Simulation summary

1. triclinic CdAlInGeSbAs₃ (P1): WC (remark: doubtful: it includes the strain energy of another functional's geometry) energy of mixing from CdIn2GeSbAs3 and CdAl2GeSbAs3 in the Cm structure -0.969 meV/atom